Calculated properties

We ran r2SCAN+rVV10 on the reaction SiH2(g) → SiH2* (addition to dangling bonds; the Si atom bridges the two sites) at neighbouring atoms of two dimers in one row (bare Si and bare Si) on clean Si(001)-(2×1) surface (2.36 nm² surface cell) and found that its Si-Si distance at the transition state (a bond that the reaction forms, shorter of two) is 2.35 Å, its Si-Si distance at the transition state (a bond that the reaction forms, longer of two) is 2.89 Å and its lower bound on ν_imag at the transition state is 201 cm⁻¹.

When the reaction Si3H8(g) → Si2H5* + SiH3* (dissociative adsorption; Si2H5 goes to the Si atom and SiH3 to the Ge atom) at neighbouring atoms of two dimers in one row (bare Si and bare Ge) on otherwise H-passivated Si(001)-2×1 surface (2.36 nm² surface cell) is calculated with r2SCAN+rVV10, the d(Si–Si) at the TS (bond formed) is 2.75 angstrom, the TS distance between the Si and Ge atoms that become bonded is 3.20 angstrom, the TS bond length of the Si–Si bond that is cleaved is 2.38 angstrom and the lower bound on ν_imag at the transition state is 39 cm⁻¹.